First-principles data

Calculations on an unsupported (101) nanosheet comprising 6 cationic layers of t-HfO2 (P42/nmc) (indexed on a 3.6 × 3.6 × 5.2 Å cell, with 2 H2O taken up on each face, doped with 1 Ti for Hf per 45 Å² cell, dopants in the second cation layer at the face with the lower vacuum level before doping) with r2SCAN+rVV10 (remark: not checked against measurements; the doped film is only metastable; sensitive to the arrangement of H) yield a change on doping in the vacuum-level step (face with the higher vacuum level before doping minus face with the lower vacuum level before doping) of 0.48 eV.
With r2SCAN on r2SCAN+rVV10 geometries, we obtain for an unsupported (101) nanosheet comprising 6 cationic layers of t-Hf0.5Zr0.5O2 (P42/nmc) (indexed on a 3.6 × 3.6 × 5.2 Å cell, Hf and Zr in alternate planes, with 2 H2O taken up on each face, doped with 2 La for Hf and 1 O vacancy per 45 Å² cell, dopants in the outermost cation layer at the face with the higher vacuum level before doping) (remark: not checked against measurements; includes a lasting rearrangement of the host; sensitive to the arrangement of H) a change on doping in the vacuum-level step (face with the higher vacuum level before doping minus face with the lower vacuum level before doping) of -0.93 eV.
Calculations on a freestanding (001)-oriented Hf0.5Zr0.5O2 thin film 6 cation layers thick, cut from the ferroelectric orthorhombic Pca2_1 phase (c as polar axis, alternating Hf and Zr planes, 1×2 cell, positive face terminated by 2 OH⁻ and negative face by 2 H⁺, 1 Zn for Hf with 1 O vacancy per cell of 53 Å², dopants in the outermost cation layer on the positive side) with PBEsol on r2SCAN+rVV10 geometries (remark: not checked against measurements; the doped film is only metastable; sensitive to the arrangement of H) yield a change on doping in the vacuum-level step (polarization's positive face minus polarization's negative face) of 0.06 eV.
Calculations on an unsupported (101) nanosheet comprising 6 cationic layers of t-Hf0.5Zr0.5O2 (P42/nmc) (indexed on a 3.6 × 3.6 × 5.2 Å cell, Hf and Zr in alternate planes, with 2 H2O taken up on each face, doped with 1 Ti for Hf per 45 Å² cell, dopants in the middle layers) with PBEsol on r2SCAN+rVV10 geometries (remark: not checked against measurements; the doped film is only metastable; sensitive to the arrangement of H; its sign can depend on which middle layer the dopants took) yield a change on doping in the vacuum-level step (face with the higher vacuum level before doping minus face with the lower vacuum level before doping) of -0.02 eV.